First-principles data

InGaZnO₄ in a low-density amorphous state at 5.53 g/cm³, O atom (bonded to 2 In and 2 Zn; 2.58 Å from the defect) at an O vacancy holding two H (charge 0; as two H on metals; the missing O was bonded to 2 In and 2 Zn; nearest metals In at 2.0 Å, Zn at 2.2 Å, In at 2.3 Å, Zn at 2.5 Å and Zn at 3.5 Å)
functional: r²SCAN
remark: such values missed their lab check; a learned potential made the glass
quadrupole coupling C_Q of ¹⁷O: 1.90 MHz
field-gradient asymmetry η: 0.27